First-principles data

| crystal | system | method | minimum B–S interatomic distance in charge state +3 [Å] | minimum B–S interatomic distance in charge state +1 [Å] | minimum B–S interatomic distance in charge state 0 [Å] | minimum B–S interatomic distance in charge state -1 [Å] |
|---|---|---|---|---|---|---|
| sphalerite (ZnS) | interstitial boron | DD-RSH-CAM | 1.82 | 1.65 | 1.71 | 1.78 |